DFT results

| Crystal | Symmetry | Case | Functional | Remark | Result |
|---|---|---|---|---|---|
| Sr2YS3 | P-3m1 | - | DFT-PBEsol | - | wavenumber of the lowest-lying optical phonon at the Brillouin zone centre (negative if imaginary) 102.7 cm⁻¹; ab-plane electron-phonon resistivity at room temperature 25.18 uOhm cm; phonon-limited resistivity along the c axis at room temperature 108.1 uOhm cm; λ 0.252; average distance an electron travels between collisions at room temperature 9.021 nm |
| Ti2PtAl3 | Cmmm | - | DFT-HSE06 | - | wavenumber of the lowest-lying optical phonon at the Brillouin zone centre (negative if imaginary) 115.2 cm⁻¹ |
| Zr5Ru | Cmmm | at the lattice parameters of Nb5Ru | PET-OMat-S (machine-learned potential) | - | wavenumber of the lowest-lying optical phonon at the Brillouin zone centre (negative if imaginary) 94.50 cm⁻¹ |
| CaAuZn2Si | I4mm | -3.6% axial strain in the [100] direction | DFT-HSE06 | - | wavenumber of the lowest-lying optical phonon at the Brillouin zone centre (negative if imaginary) 93.07 cm⁻¹ |
| ScHf5 | P-62m | - | DFT-PBEsol | - | wavenumber of the lowest-lying optical phonon at the Brillouin zone centre (negative if imaginary) 86.24 cm⁻¹ |
| HfNiP | P-6m2 | (0001) plane strained biaxially by -1.2% | DFT-r2SCAN | - | wavenumber of the lowest-lying optical phonon at the Brillouin zone centre (negative if imaginary) 133.6 cm⁻¹ |
| Pd4Ni | I4/mmm | +2% strain along the [110] axis, no transverse cell relaxation | MEAM (force field) | - | wavenumber of the lowest-lying optical phonon at the Brillouin zone centre (negative if imaginary) 76.36 cm⁻¹ |
| In3P2As | P-3m1 | - | GFN1-xTB (tight binding) | - | wavenumber of the lowest-lying optical phonon at the Brillouin zone centre (negative if imaginary) 107.6 cm⁻¹ |
| LuO2 | P-1 | on the lattice of LaO2 | DFT-PBEsol | doubtful: a control may not isolate what it is meant to, or may not be quite as described | wavenumber of the lowest-lying optical phonon at the Brillouin zone centre (negative if imaginary) -96.37 cm⁻¹ |
| K2ThCu2S4 | C2/m | - | DFT-PBEsol | - | wavenumber of the lowest-lying optical phonon at the Brillouin zone centre (negative if imaginary) 72.58 cm⁻¹ |
| NaLa2TaO6 | P21/c | - | DFT-r2SCAN | - | wavenumber of the lowest-lying optical phonon at the Brillouin zone centre (negative if imaginary) 62.59 cm⁻¹; ⟨ε_∞⟩ 4.197; direction-averaged n(0) 2.049 |
| Pd3Zn2Al | Cmmm | - | DFT-PBEsol | - | wavenumber of the lowest-lying optical phonon at the Brillouin zone centre (negative if imaginary) 32.85 cm⁻¹ |
| Pd5Sn7 | I4mm | - | PET-OMat-S (machine-learned potential) | - | wavenumber of the lowest-lying optical phonon at the Brillouin zone centre (negative if imaginary) 51.76 cm⁻¹ |
| Zr4W | I4/m | - | DFT-r2SCAN | - | wavenumber of the lowest-lying optical phonon at the Brillouin zone centre (negative if imaginary) 77.37 cm⁻¹ |
| Mo2ReSSe5 | Cm | (001) plane strained biaxially by -0.8% | r2SCAN+D3(BJ) | - | wavenumber of the lowest-lying optical phonon at the Brillouin zone centre (negative if imaginary) 62.70 cm⁻¹ |
| CaMgIn | P4/nmm | at 2 GPa | PET-OMat-S (machine-learned potential) | - | wavenumber of the lowest-lying optical phonon at the Brillouin zone centre (negative if imaginary) 72.33 cm⁻¹ |